Simulation summary

Formula & System & Method & Result \\
\hline
an isolated pair of neutral Ga and Y atoms & lowest electronic state found & scalar-relativistic r2SCAN & relative energy E_rel of the second-lowest vs. the lowest electronic configuration found at 2 Å 0.30 eV; relative energy E_rel of the second-lowest vs. the lowest electronic configuration found at 2.2 Å 0.06 eV; relative energy E_rel of the second-lowest vs. the lowest electronic configuration found at 2.4 Å 0.09 eV \\
an isolated pair of neutral Sc and Sn atoms & lowest electronic state found & scalar-relativistic r2SCAN & relative energy E_rel of the second-lowest vs. the lowest electronic configuration found at 0.7 Å 0.39 eV; relative energy E_rel of the second-lowest vs. the lowest electronic configuration found at 0.8 Å 0.05 eV; relative energy E_rel of the second-lowest vs. the lowest electronic configuration found at 0.9 Å 0.74 eV; relative energy E_rel of the second-lowest vs. the lowest electronic configuration found at 1.1 Å 0.63 eV; relative energy E_rel of the second-lowest vs. the lowest electronic configuration found at 1.2 Å 0.24 eV; relative energy E_rel of the second-lowest vs. the lowest electronic configuration found at 1.3 Å 0.64 eV \\
pair of neutral Rh and Te atoms in vacuum & energetically most favorable electronic state identified & scalar-relativistic r2SCAN & relative energy E_rel of the second-lowest vs. the lowest electronic configuration found at 1.1 Å 0.20 eV; relative energy E_rel of the second-lowest vs. the lowest electronic configuration found at 1.2 Å 0.20 eV; relative energy E_rel of the second-lowest vs. the lowest electronic configuration found at 1.3 Å 0.74 eV; relative energy E_rel of the second-lowest vs. the lowest electronic configuration found at 1.4 Å 0.48 eV; relative energy E_rel of the second-lowest vs. the lowest electronic configuration found at 1.5 Å 0.01 eV; relative energy E_rel of the second-lowest vs. the lowest electronic configuration found at 1.6 Å 0.20 eV \\
an isolated pair of neutral Ga and Pt atoms & lowest electronic state found & scalar-relativistic r2SCAN & relative energy E_rel of the second-lowest vs. the lowest electronic configuration found at 0.35 Å 0.86 eV; relative energy E_rel of the second-lowest vs. the lowest electronic configuration found at 0.45 Å 0.47 eV; relative energy E_rel of the second-lowest vs. the lowest electronic configuration found at 1.1 Å 0.09 eV; relative energy E_rel of the second-lowest vs. the lowest electronic configuration found at 2 Å 0.90 eV \\
pair of neutral Sr and Au atoms in vacuum & energetically most favorable electronic state identified & scalar-relativistic r2SCAN & relative energy E_rel of the second-lowest vs. the lowest electronic configuration found at 0.8 Å 0.10 eV; relative energy E_rel of the second-lowest vs. the lowest electronic configuration found at 0.9 Å 0.64 eV; relative energy E_rel of the second-lowest vs. the lowest electronic configuration found at 1 Å 0.70 eV; relative energy E_rel of the second-lowest vs. the lowest electronic configuration found at 1.1 Å 0.73 eV; relative energy E_rel of the second-lowest vs. the lowest electronic configuration found at 1.2 Å 0.68 eV; relative energy E_rel of the second-lowest vs. the lowest electronic configuration found at 1.3 Å 0.54 eV \\
pair of neutral K and Kr atoms in vacuum & energetically most favorable electronic state identified & scalar-relativistic r2SCAN & relative energy E_rel of the second-lowest vs. the lowest electronic configuration found at 1.3 Å 0.56 eV \\
an isolated pair of neutral In and Pb atoms & lowest electronic state found & scalar-relativistic r2SCAN & relative energy E_rel of the second-lowest vs. the lowest electronic configuration found at 0.4 Å 0.62 eV; relative energy E_rel of the second-lowest vs. the lowest electronic configuration found at 0.45 Å 0.17 eV; relative energy E_rel of the second-lowest vs. the lowest electronic configuration found at 0.5 Å 0.59 eV; relative energy E_rel of the second-lowest vs. the lowest electronic configuration found at 0.6 Å 0.43 eV; relative energy E_rel of the second-lowest vs. the lowest electronic configuration found at 0.7 Å 0.95 eV; relative energy E_rel of the second-lowest vs. the lowest electronic configuration found at 0.8 Å 0.07 eV \\
pair of neutral Mn and Se atoms in vacuum & energetically most favorable electronic state identified & scalar-relativistic r2SCAN & relative energy E_rel of the second-lowest vs. the lowest electronic configuration found at 0.25 Å 0.51 eV; relative energy E_rel of the second-lowest vs. the lowest electronic configuration found at 0.3 Å 0.97 eV; relative energy E_rel of the second-lowest vs. the lowest electronic configuration found at 0.35 Å 0.02 eV; relative energy E_rel of the second-lowest vs. the lowest electronic configuration found at 0.4 Å 0.78 eV; relative energy E_rel of the second-lowest vs. the lowest electronic configuration found at 0.45 Å 0.34 eV; relative energy E_rel of the second-lowest vs. the lowest electronic configuration found at 0.5 Å 0.10 eV \\